Compound; Space group; System; Functional; Remark; Formation energy [eV]
Sc8C3NS3; R-3m; neutral C vacancy, 30-atom cell, from the pure elements; DFT-PBEsol; -; 1.73
cubic V15Ru; Pm-3m, #221; neutral vanadium vacancy (Vac_{V}) (site 4 of 4), supercell size: 32 atoms, chemical potential limit: Ru-rich; PET-OMat-S (machine-learned potential); -; 2.55
tetragonal TaRu5Al4; P4/mmm, #123; neutral ruthenium on the tantalum site (RuTa), 40-atom simulation cell, with respect to the elemental phases; DFT-PBEsol; -; 2.18
monoclinic SrGeP2O8; C2/c, #15; neutral phosphorus interstitial (P_{i}), 48-atom simulation cell, with respect to the elemental phases; DFT-r2SCAN; -; 4.22
tetragonal MgAu5Al; P4/mmm, #123; neutral gold on the magnesium site (AuMg), 28-atom simulation cell, with respect to the elemental phases; DFT-PBEsol; doubtful; 1.76
tetragonal Ba2AgZn3Sn4; P-4m2, #115; neutral tin vacancy (VSn) (site 3 of 3), 30-atom simulation cell, with respect to the elemental phases; DFT-r2SCAN; -; 1.87
Ga6Al2N5As3; P1; neutral Ga-on-As antisite (site 2 of 3), 32-atom cell, from the pure elements; PET-OMat-S (machine-learned potential); -; 1.20
trigonal AgZn7Ga4; P-3m1, #164; neutral silver on the zinc site (AgZn) (site 2 of 4), 48-atom simulation cell, with respect to the elemental phases; DFT-PBEsol; -; -0.06
rhombohedral Sr4Te3; R-3m, #166; neutral strontium vacancy (VSr) (6-fold site), supercell size: 28 atoms, chemical potential limit: Sr-rich; DFT-r2SCAN; -; 2.91
rhombohedral YAlCO; R-3m, #166; neutral aluminum vacancy (VAl), 32-atom simulation cell, with respect to the elemental phases; DFT-r2SCAN; -; 6.02
trigonal Mg3Zn8Sn; P3m1, #156; neutral interstitial hydrogen (H_{i}), 36-atom simulation cell, with respect to the elemental phases; DFT-HSE06; doubtful: it includes the strain energy of another functional's geometry; 0.85
ScAl5N6; P3m1; neutral N interstitial, 48-atom cell, from the pure elements; r2SCAN+D3(BJ); -; 3.50
monoclinic CsCuAs; C2/m, #12; neutral arsenic vacancy (VAs), 36-atom simulation cell, with respect to the elemental phases; GAM; doubtful: it includes the strain energy of another functional's geometry; 0.96
In4Ga3As2Sb5; P1; neutral In-on-As antisite (next to 4 Ga and 2 In), 28-atom cell, from the pure elements; DFT-r2SCAN; doubtful: it includes the strain energy of another functional's geometry; 0.20
BaSi2-type strontium digermanide; -; neutral strontium vacancy (VSr) (11-fold site), supercell size: 24 atoms, chemical potential limit: Ge-rich; DFT-PBEsol; -; 2.22
ScPb2BiO6; P21/c; neutral Bi vacancy, 40-atom cell, from the pure elements; DFT-PBEsol; -; 5.42
β-bismuth monoiodide; -; neutral iodine vacancy (VI) (site 2 of 2), supercell size: 24 atoms, chemical potential limit: Bi-rich; r2SCAN+D3(BJ); -; 1.25
ZrMn2B2; I4/mmm; neutral Zr vacancy, 25-atom cell, from the pure elements; DFT-HSE06; doubtful: it includes the strain energy of another functional's geometry; 5.56
tetragonal CuZnCr4S8; I-4m2, #119; neutral sulfur on the chromium site (SCr), 28-atom simulation cell, with respect to the elemental phases; DFT-r2SCAN; doubtful: it includes the strain energy of another functional's geometry; 4.08
monoclinic CaMg8Rh4; C2/m, #12; neutral magnesium vacancy (VMg) (next to 6 Mg and 4 Rh), 26-atom simulation cell, with respect to the elemental phases; DFT-PBEsol; -; 1.83
PdAuAg4; C2/m; neutral Ag vacancy (next to 7 Ag, 2 Au and 3 Pd), 36-atom cell, from the pure elements; DFT-PBEsol; -; 1.13
trigonal Pd2NiTe6; P-31m, #162; neutral palladium vacancy (VPd), 27-atom simulation cell, with respect to the elemental phases; DFT-PBEsol; -; 1.63
orthorhombic HfTi3N; Pmn21, #31; neutral hafnium interstitial (Hf_{i}), 30-atom simulation cell, with respect to the elemental phases; r2SCAN-L; doubtful: it includes the strain energy of another functional's geometry; 3.56
Sc3In2Al3N8; P3m1; neutral In vacancy (site 1 of 2), 48-atom cell, from the pure elements; r2SCAN+rVV10; -; 6.25
CaPbTi2O6; Amm2; neutral Ti interstitial, 40-atom cell, from the pure elements; MACE-MPA-0+D3(BJ) (machine-learned potential); -; 1.62
tetragonal TiAgAl2; I-4m2, #119; neutral aluminum vacancy (VAl) (site 2 of 2), 36-atom simulation cell, with respect to the elemental phases; PET-MAD-S 1.6 (machine-learned potential); -; 1.88
monoclinic ordered AlAs0.5Sb0.5; Pm, #6; neutral aluminum interstitial (Al_{i}), 24-atom simulation cell, with respect to the elemental phases; WC; doubtful: it includes the strain energy of another functional's geometry; 2.17
trigonal ordered SnS1.25Te0.75; P3m1, #156; neutral sulfur interstitial (S_{i}), 36-atom simulation cell, with respect to the elemental phases; PET-OMat-S (machine-learned potential); doubtful: it includes the strain energy of another functional's geometry; 0.36
tetragonal Tl2HgSiSe4; I-42m, #121; neutral interstitial hydrogen (H_{i}), 32-atom simulation cell, with respect to the elemental phases; DFT-HSE06; doubtful: it includes the strain energy of another functional's geometry; 1.40
trigonal TaPt3Se6Te2; P3m1, #156; neutral tellurium on the platinum site (TePt) (site 3 of 3), 36-atom simulation cell, with respect to the elemental phases; mBEEF; doubtful: it includes the strain energy of another functional's geometry; 2.16
ScTi2InC; P4/mmm; neutral C interstitial, 30-atom cell, from the pure elements; DFT-r2SCAN; -; -0.61
triclinic W3MoSe5Te3; P1, #1; neutral tungsten vacancy (VW) (next to 3 Se and 3 Te), 24-atom simulation cell, with respect to the elemental phases; DFT-HSE06; doubtful: it includes the strain energy of another functional's geometry; 3.72